DFT results

Compound, Symmetry, Case, Method, Remark, Result
molybdenum mononitride, Pnma, "In impurity, chemical potentials bounded by the elemental phases or spontaneous vacancy formation, competing compounds not considered", RPBE on r2SCAN geometries, "the same calculation in r2SCAN missed its lab check; the perfect host can distort, which makes this less sure; this route is in doubt", "Q (V_Mo mechanism, equilibrium, Mo-rich, from the most stable site) 2.76 eV; equilibrium activation energy Q for diffusion via Mo vacancies in the N-rich limit, measured from its lowest-energy site 2.32 eV"
MoP, P-6m2, "dissolved Hf, rich limits set by the pure elements or spontaneous vacancies, ignoring other compounds", optB86b-vdW on r2SCAN geometries, the same calculation in r2SCAN missed its lab check; this route is in doubt, "Q (V_Mo mechanism, equilibrium, Mo-rich, from the most stable site) 6.19 eV; equilibrium activation energy Q for diffusion via Mo vacancies in the P-rich limit, measured from its lowest-energy site 4.82 eV"